DFT-HSE06 predicts that P on O's site in monoclinic HfO2 in P21/c (charge +2, spin 1/2, on the O site with 3 Hf at a mean 2.08 Å, about C1 symmetry, nucleus: Hf with 6 O at 2.04 to 2.20 Å and 1 P at 2.50 Å, 2.5 Å from the atom with the most spin) (remark: this charge is never the stable one; the isotropic part lacks core polarization) has a hafnium-177 hyperfine interaction tensor eigenvalue closest to zero of 3.84 MHz, a ¹⁷⁷Hf principal hyperfine coupling constant (middle by magnitude) of 5.25 MHz and a ¹⁷⁷Hf HFC principal value A_ii (greatest in magnitude) of 18.6 MHz.